First-principles data

trigonal Hg3Cd3Sb2Br6 (space group No. 164) by r²SCAN+rVV10 -> lattice thermal conductivity in its worst direction at 300 K by the Boltzmann equation in r2SCAN 0.62 W/(m K), share of the lattice thermal conductivity that is tunnelling between modes in r2SCAN with dispersion forces at 300 K 15 %, mean width of the phonons, as a share of their frequency, in r2SCAN with dispersion forces at 300 K 4.1 %, ratio of the best direction's lattice thermal conductivity to the worst's at 300 K by the Boltzmann equation in r2SCAN 1.46, free path beyond which half of the heat is carried at 300 K by the Boltzmann equation in r2SCAN 17.1 nm, mean lattice thermal conductivity with one isotope of each element at 300 K by the Boltzmann equation in r2SCAN 0.81 W/(m K)
AcCl3 (space group P63/m) by r²SCAN+rVV10 -> lattice thermal conductivity in its worst direction at 300 K by the Boltzmann equation in r2SCAN 2.07 W/(m K), share of the lattice thermal conductivity that is tunnelling between modes at 300 K by the Boltzmann equation in r2SCAN 5 %, mean width of the phonons, as a share of their frequency, at 300 K by the Boltzmann equation in r2SCAN 2.0 %, ratio of the best direction's lattice thermal conductivity to the worst's at 300 K by the Boltzmann equation in r2SCAN 1.89, free path beyond which half of the heat is carried at 300 K by the Boltzmann equation in r2SCAN 30.0 nm, mean lattice thermal conductivity with one isotope of each element at 300 K by the Boltzmann equation in r2SCAN 2.70 W/(m K)
Ba2P7I (space group P21/m) by r²SCAN+rVV10 -> lattice thermal conductivity in its worst direction at 300 K by the Boltzmann equation in r2SCAN 1.33 W/(m K), share of the lattice thermal conductivity that is tunnelling between modes in r2SCAN with dispersion forces at 300 K 6 %, mean width of the phonons, as a share of their frequency, in r2SCAN with dispersion forces at 300 K 1.5 %, ratio of the best direction's lattice thermal conductivity to the worst's at 300 K by the Boltzmann equation in r2SCAN 1.09, free path beyond which half of the heat is carried at 300 K by the Boltzmann equation in r2SCAN 19.5 nm, mean lattice thermal conductivity with one isotope of each element at 300 K by the Boltzmann equation in r2SCAN 1.39 W/(m K)